| Formula | Case | Functional | d_min(Ge–Cl) [Å] | Greatest distance from Ge to a bonded Cl atom [Å] | Ge–O(hydroxide) bond distance [Å] |
|---|---|---|---|---|---|
| [GeCl2(OH)2]²⁻ dissolved in water | sawhorse structure, 2S + 1 = 1 | B3LYP-D4/C-PCM with no outer waters | 2.775 | 2.790 | 1.915 |